## Si3Ge (P-4m2) with N on 2.08% of the Ge sites (2.5×10²⁰ cm⁻³), ordered alloy, periodic array of neutral dopants, at the undoped r2SCAN lattice, site symmetry m, no spin-orbit coupling
TASK on r2SCAN geometries results
remark: not checked against measurements; another form is close in energy, and other methods may prefer it
energy of the electron valley a fraction 0.33 from Γ toward Z, referenced to the CBM, undoped host: 0.254 eV
doping-induced change in the energy of the electron valley at 0.33 along the Γ→Z line above the conduction band edge: 0.039 eV

## Si₃Ge:Zn (P-4m2, [Zn] = 7.5×10²⁰ cm⁻³, 6.25% of Ge sites), ordered alloy, periodic array of neutral dopants, at the undoped r2SCAN lattice, no spin-orbit coupling
HSE06 on r2SCAN geometries results
remark: not checked against measurements
energy of the electron valley a fraction 0.33 from Γ toward Z, referenced to the CBM, undoped host: 0.179 eV
doping-induced change in the energy of the electron valley at 0.33 along the Γ→Z line above the conduction band edge: -0.020 eV

## Si₃Ge in the P-4m2 structure with 4.17% Tl occupancy of the Si sublattice (1.5×10²¹ cm⁻³), ordered alloy, periodic array of neutral dopants, site beside 2 Si and 2 Ge, at the undoped r2SCAN lattice, site symmetry mm2, no spin-orbit coupling
TASK on r2SCAN geometries results
remark: not checked against measurements; another form is close in energy, and other methods may prefer it
energy of the electron valley a fraction 0.33 from Γ toward Z, referenced to the CBM, undoped host: 0.254 eV
doping-induced change in the energy of the electron valley at 0.33 along the Γ→Z line above the conduction band edge: -0.004 eV

## Si₃Ge:Be (P-4m2, [Be] = 7.5×10²⁰ cm⁻³, 6.25% of Ge sites), ordered alloy, periodic array of neutral dopants, at the undoped r2SCAN lattice, no spin-orbit coupling
LAK on r2SCAN geometries results
remark: not checked against measurements
energy of the electron valley a fraction 0.33 from Γ toward Z, referenced to the CBM, undoped host: 0.156 eV
doping-induced change in the energy of the electron valley at 0.33 along the Γ→Z line above the conduction band edge: -0.022 eV